ωB97M-V/SMD//B3LYP-D4 gives the aqueous cleavage of the Si-O bond of Si(OH)3-OB(OH)3⁻ (a cluster model of borosilicate glass) by H3PO4 with H3O⁺ (3 further explicit waters, etchant at 1 mol/L, its parts already together, associative path) (remark: this method missed its lab check) an electronic energy of the product complex relative to the separated reactants of -103.9 kJ/mol. ωB97M-V/SMD//B3LYP-D4 gives Si nitride Si-N bond cleavage by OH⁻ (SiF3-NHSiH3 cluster, aqueous phase) (2 added explicit waters, c(etchant) = 1 mol/L, along the associative path) (remark: this method missed its lab check) an electronic energy of the product complex relative to the separated reactants of -179.5 kJ/mol. ωB97M-V/SMD//B3LYP-D4 gives the aqueous cleavage of the Si-O bond of SiF3-OSiH3 (a cluster model of SiO2) by NH2OH (by its O) (3 further explicit waters, etchant at 1 mol/L, associative path) (remark: this method missed its lab check) an electronic energy of the product complex relative to the separated reactants of -71.7 kJ/mol. ωB97M-V/SMD//B3LYP-D4 predicts that H3PO4 attack on cluster-modeled low-k organosilicate (Si(CH3)F2-OSiH3) in water with Si-O bond rupture (3 added explicit waters, c(etchant) = 1 mol/L, along the associative path) (remark: this method missed its lab check) has an electronic energy of the product complex relative to the separated reactants of -24.7 kJ/mol. ωB97M-V/SMD//B3LYP-D4 gives HF attack on a Si(GeH3)(SiH3)(OH)-GeH3 cluster representing SiGe with Si–Ge bond rupture in aqueous medium (3 added explicit waters, c(etchant) = 1 mol/L, along the associative path) (remark: this method missed its lab check) an electronic energy of the product complex relative to the separated reactants of -119.5 kJ/mol. ωB97M-V/SMD//B3LYP-D4 predicts that HF2⁻-mediated ring-opening rupture of the Si-Si bond SiH(OH)-SiH2 in SiH(OH)(SiH2)5 in aqueous solution, a cluster model of a-Si (3 added explicit waters, c(etchant) = 1 mol/L, along the associative path) (remark: this method missed its lab check) has an electronic energy of the product complex relative to the separated reactants of -160.8 kJ/mol. ωB97M-V/SMD//B3LYP-D4 gives the aqueous cleavage of the Si-Ge bond of SiH(GeH3)(OH)-GeH3 (a cluster model of SiGe) by water (helped by NH3) (3 further explicit waters, etchant at 1 mol/L, associative path) (remark: this method missed its lab check) an electronic energy of the product complex relative to the separated reactants of -116.3 kJ/mol. ωB97M-V/SMD//B3LYP-D4 gives the Si–N scission reaction between F⁻ and a water-solvated silicon nitride cluster (Si(NH2)3-NH2) (1 explicit waters beyond the reactants, c(etchant) = 1 mol/L, associative) (remark: this method missed its lab check; with so few waters the separated reactants lie too high, so the etchant seems too reactive) an electronic energy of the product complex relative to the separated reactants of -67.6 kJ/mol. ωB97M-V/SMD//B3LYP-D4 gives HF attack on a SiH2(GeH3)-GeH3 cluster representing SiGe with Si–Ge bond rupture in aqueous medium (1 explicit waters beyond the reactants, c(etchant) = 1 mol/L, associative) (remark: this method missed its lab check; a structure keeps a stray imaginary mode) an electronic energy of the product complex relative to the separated reactants of -79.4 kJ/mol. ωB97M-V/SMD//B3LYP-D4 gives H3PO4 attack on a MoO2(OH)-OMoO2OH cluster representing MoO3 with Mo–O bond rupture in aqueous medium (2 additional explicit waters, etchant concentration 1 mol/L, via initial coordination of the entering group to the metal) (remark: this method missed its lab check; includes the metal's uptake of water; the metal may hold too few waters; forms with a further bridge, which can be much lower, were left out) an electronic energy of the product complex relative to the separated reactants of -66.4 kJ/mol. ωB97M-V/SMD//B3LYP-D4 gives H3PO4 attack on a TaO(OH)2-OTaO(OH)2 cluster representing Ta2O5 with Ta–O bond rupture in aqueous medium (no further explicit solvent waters, etchant at 1 M, metal binds the new group first) (remark: this method missed its lab check; includes the metal's uptake of water; the metal may hold too few waters; forms with a further bridge, which can be much lower, were left out) an electronic energy of the product complex relative to the separated reactants of -78.8 kJ/mol. ωB97M-V/SMD//B3LYP-D4 predicts that the aqueous cleavage of the Sn-O bond of Sn(CH3)(OH)2-OSn(OH)2CH3 (a cluster model of a tin-oxo resist) by H2O2 (keeping its O-O bond) (3 additional explicit waters, etchant concentration 1 mol/L, via initial coordination of the entering group to the metal) (remark: this method missed its lab check; includes the metal's uptake of water; the metal may hold too few waters; forms with a further bridge, which can be much lower, were left out) has an electronic energy of the product complex relative to the separated reactants of -76.4 kJ/mol. ωB97M-V/SMD//B3LYP-D4 gives the reaction of aqueous OH⁻ with SiH(NH2)2-H (H-rich nitride or polysilazane cluster) that breaks the Si-H bond (3 added explicit waters, c(etchant) = 1 mol/L, along the associative path) (remark: this method missed its lab check) an electronic energy of the product complex relative to the separated reactants of -120.9 kJ/mol. ωB97M-V/SMD//B3LYP-D4 predicts that the aqueous cleavage of the Si-O bond of Si(OSiH3)F2-OSiH3 (a cluster model of SiO2) by H3PO4 (4 further explicit waters, etchant at 1 mol/L, associative path) (remark: this method missed its lab check) has an electronic energy of the product complex relative to the separated reactants of -18.7 kJ/mol.